Computed values

| formula | case | method | remark | result |
|---|---|---|---|---|
| bare Pnma-NiSi(010) (shortest cell edge along b) | surface Ni atom (bonded to 5 Si, and to Zr of the adsorbate; 1.3 Å below the adsorbate-free surface's top heavy atom) beside intact adsorbed ZrCl4, coverage 0.89 per nm² | RPBE ΔSCF on r2SCAN+rVV10 geometries | its lab check passed, but had no case like this; the thin slab distorts; the surface is metastable, as it has a lower form; its calibration, in a metal, may not carry over; a bond of the surface opens | binding energy of the Ni 2p3/2 photoemission line (zero at the Fermi level, calibrated using one measured line) 853.21 eV |
| bare NiAl(110) surface | surface Ni atom (bonded to H, 6 Al and 4 Ni; 0.2 Å below the adsorbate-free surface's top heavy atom) beside reacted B2H6 (split into B2H5 (on Al and Ni) and H (on Ni)), coverage 1.08 per nm² | RPBE ΔSCF on r2SCAN+rVV10 geometries | its lab check passed, but had no case like this; other products may be lower | binding energy of the Ni 2p3/2 photoemission line (zero at the Fermi level, calibrated using one measured line) 852.72 eV; Ni 2p3/2 binding energy shift relative to the substrate peak -0.16 eV |